| Compound | Symmetry | System | Functional | Bulk elastic modulus [GPa] |
|---|---|---|---|---|
| ordered Cd0.375Hg0.125Zn0.5Se | R3m | - | Stillinger-Weber (force field) | 60 |
| Zn2Al2S2Se3 | P-3m1 | - | r2SCAN+D3(BJ) | 44 |
| Ba2CoAgN2 | Pmmm | - | PET-OMat-S (machine-learned potential) | 72 |
| Rh5Co | P-3m1 | - | DFT-PBEsol | 280 |
| YRhC | P42/mmc | - | PET-OMat-S (machine-learned potential) | 134 |
| ordered Hg0.5Mg0.5Se0.5Te0.5 | R3m | - | PET-OMat-S (machine-learned potential) | 37 |
| CePt | Pm-3m | - | DFT-PBEsol | 110 |
| LuGe | Cmcm | - | DFT-HSE06 | 87 |
| La4Au3Pb | Pmm2 | on the lattice of La4Au3Ge | DFT-r2SCAN | 79 |
| YSc4Ni5 | P4/mmm | - | MACE-MPA-0 (machine-learned potential) | 101 |
| LuPd5Al4 | P4/mmm | - | DFT-r2SCAN | 152 |
| YSeF | C2/m | - | rev-vdW-DF2 | 64 |
| GaTaO4 | Cmmm | - | PET-OMat-S (machine-learned potential) | 180 |
| Li3GdSb2 | P-3m1 | - | PET-OMat-S (machine-learned potential) | 42 |
| ReAl | Pm-3m | - | DFT (LDA) | 243 |
| MgIrRuNiC | Pmmm | - | MACE-MPA-0 (machine-learned potential) | 203 |